First-principles data

At the HSE06 level, interstitial F in amorphous In-Ga-Zn oxide (In:Ga:Zn = 1:1:4) (Fermi level at the conduction band minimum, against ½F2) (remark: a learned potential made the glass; not checked against measurements) shows a σ(E_f) over sites, q = -1 of 0.23 eV. At the DD-PBE0 level, an O vacancy in amorphous In2O3 (in cells of 150 atoms) (electron chemical potential at the CBM, ½O₂ as the reservoir) (remark: a learned potential made the glass; not checked against measurements) shows a σ(E_f) over sites, q = +2 of 0.43 eV. At the HSE06 level, H interstitial in an amorphous In-Y mixed oxide (In:Y = 5:1 by moles of metal) (electron chemical potential at the CBM, ½H₂ as the reservoir) (remark: a learned potential made the glass; not checked against measurements) shows a σ(E_f) over sites, q = +1 of 0.26 eV and a formation energy standard deviation across sites (charge -1, -1 state restricted to the hydride) of 0.35 eV. At the r²SCAN level, the F-for-O substitution in amorphous Ga-Zn oxide with 1 Ga to every 5 Zn (at E_F = E_CBM, against ½F₂ and ½O₂) (remark: a learned potential made the glass; not checked against measurements) shows a σ(E_f) over sites, q = +1 of 0.35 eV. According to r²SCAN, O-site vacancy in 9:1 In:Sn amorphous oxide (cation atomic ratio) (electron chemical potential at the CBM, ½O₂ as the reservoir) (remark: a learned potential made the glass; not checked against measurements) has a σ(E_f) over sites, q = +2 of 0.64 eV. According to r²SCAN, interstitial O in amorphous Ga-Zn oxide (Ga:Zn = 5:1) (Fermi level at the conduction band minimum, against ½O2) (remark: a learned potential made the glass; not checked against measurements, and a related check on crystals missed) has a σ(E_f) over sites, q = 0 of 0.23 eV and a σ(E_f) over sites, q = -2 of 0.36 eV. At the HSE06 level, H interstitial in an amorphous In-Si mixed oxide (In:Si = 5:1 by moles of metal) (electron chemical potential at the CBM, ½H₂ as the reservoir) (remark: a learned potential made the glass; not checked against measurements) shows a σ(E_f) over sites, q = +1 of 0.28 eV and a formation energy standard deviation across sites (charge -1, -1 state restricted to the hydride) of 0.23 eV.